The etch step (*O)Si(OH)3 + H2O(g) → *OH + Si(OH)4(g) (H2O breaking the last Si-O back bond, with a neighbouring group of the surface as the proton's relay; once the site has reacted with 2 H2O) on a-Si2N2O (1.7 NH2 nm⁻², 3.4 OH nm⁻², 3.4 NH nm⁻²) (at the Si that starts bonded to O at 1.62, O at 1.63, O at 1.63 and O at 1.68 Å, whose 1.68 Å bond breaks, 1.18 nm² cell) was studied in r2SCAN+rVV10 (remark: one patch of a glass that a learned potential made; one site of one small amorphous model; the surface is metastable, as it has a lower form), where its ZPE correction to E_ads (before reaction) equals 0.09 eV.

An O atom (bonded to 2 In and 2 Zn; 3.05 Å from the defect) at an O vacancy holding two H (charge 0; as two H on metals; the missing O was bonded to 1 Ga and 3 Zn; nearest metals Zn at 1.9 Å, Zn at 2.0 Å, Zn at 2.5 Å, Ga at 3.2 Å and Zn at 3.3 Å) in a-InGaZnO (In:Ga:Zn = 2:1:3) was studied in r²SCAN (remark: not checked against measurements; a learned potential made the glass; with the core hole its sign may differ), where its initial-state ΔBE(O 1s) vs. the O mean in the defect-free film equals -0.30 eV and its ΔE_B(O 1s, initial state) with respect to the same site in the defect-free cell equals -0.05 eV.

Within binary-encounter-Bethe (BEB) theory on G0W0 levels//ωB97X-D3(BJ), gaseous GaH3(OMe2) (name: (dimethyl ether)trihydridogallium) (remark: not checked against measurements) is found to have a total ionization cross section at an incident electron energy of 12 eV of 0.519 Å², a total ionization cross section at an incident electron energy of 15 eV of 1.69 Å², a total ionization cross section at an incident electron energy of 20 eV of 4.25 Å², a total ionization cross section at an incident electron energy of 30 eV of 8.08 Å², a total ionization cross section at an incident electron energy of 50 eV of 11.3 Å² and a total ionization cross section at an incident electron energy of 70 eV of 12.0 Å².

The reaction 1/2 H2(g) → H(surface) on 4H-SiC(0001) with one H on each top Si atom, after adsorbing 12.2 H per nm² (0.98 nm² cell) was studied in HSE06//r2SCAN+rVV10 (remark: r2SCAN+rVV10 missed its lab check on metals; a rebuilt layer, which a real surface needn't reach; on the hexagonally stacked one of this polytype's two terraces), where its average reaction energy from zero to this coverage equals 0.16 eV and its mean reaction energy between 8.1 nm⁻² and this coverage equals 0.21 eV.